Calculated properties

Task: estimate the r²SCAN+rVV10 result for the (001) surface plane of tin selenide (Sn5Se4) (P2_1/c) (top layer Sn, then Se).
Answer: out-of-plane displacement of outer tin atoms (positive away from the slab centre) -1.03 Å

Q: What does r²SCAN+U give for the (21-34) surface of TiTa3O6 (R-3) (ending in TiTa3O6 over TiTa3O6)?
A: The out-of-plane displacement of outer titanium atoms (positive away from the slab centre) is -0.25 Å.

Task: estimate the DFT-r2SCAN result for an olivine-type MgLiAsO4(100) slab (top layer Mg, then 2 O).
Answer: out-of-plane displacement of outer magnesium atoms (positive away from the slab centre) -0.40 Å

Q: What does DFT-r2SCAN give for the (310) surface plane of FeNi2 intermetallic (C2/m) (top layer FeNi2, then FeNi2)?
A: The out-of-plane displacement of outer iron atoms (positive away from the slab centre) is -0.01 Å and the out-of-plane displacement of outer nickel atoms (positive away from the slab centre) is -0.06 Å.

Task: estimate the DFT-r2SCAN result for an orthorhombic TaLaO4(100) slab (top layer TaLaO4, then TaLaO4).
Answer: out-of-plane displacement of outer lanthanum atoms (positive away from the slab centre) -0.16 Å and out-of-plane displacement of outer tantalum atoms (positive away from the slab centre) -0.12 Å

Q: What does DFT-r2SCAN give for the (010) surface plane of ruarsite (RuAsS) (top layer AsS, then 2 Ru)?
A: The out-of-plane displacement of outer sulfur atoms (positive away from the slab centre) is 0.00 Å and the out-of-plane displacement of outer arsenic atoms (positive away from the slab centre) is -0.01 Å.

Task: estimate the DFT-r2SCAN result for the (100) surface plane of ZrHg3 intermetallic (Pm-3m) (top layer a half-occupied layer of Hg, then ZrHg).
Answer: out-of-plane displacement of outer mercury atoms (positive away from the slab centre) -0.02 Å

Q: What does DFT-r2SCAN give for a six-layer hexagonal RuBaO3(10-10) slab (top layer a half-occupied layer of Ba2Ru2, then O)?
A: The out-of-plane displacement of outer barium atoms (positive away from the slab centre) is -0.11 Å and the out-of-plane displacement of outer ruthenium atoms (positive away from the slab centre) is -0.50 Å.

Task: estimate the DFT-r2SCAN result for the (114) surface plane of calcium copper silicide (Ca3Cu4Si4) (Immm) (top layer Si, then Si and CaCu).
Answer: out-of-plane displacement of outer silicon atoms (positive away from the slab centre) -0.15 Å

Task: estimate the DFT-r2SCAN result for a La3NS3(101) slab (Pnma) (top layer S (out of LaS2), then LaS (out of LaS2) and La).
Answer: out-of-plane displacement of outer sulfur atoms (positive away from the slab centre) 0.07 Å

Task: estimate the DFT-r2SCAN result for an A15 AlMo3(110) slab (Pm-3n) (top layer a half-occupied layer of Al, then Mo).
Answer: out-of-plane displacement of outer aluminum atoms (positive away from the slab centre) -0.08 Å

Task: estimate the r²SCAN+rVV10 result for an ordered Mg0.25Hg0.75Se(001) slab (I-42m) (top layer a half-occupied layer of Hg, then 2 Se).
Answer: out-of-plane displacement of outer mercury atoms (positive away from the slab centre) -1.32 Å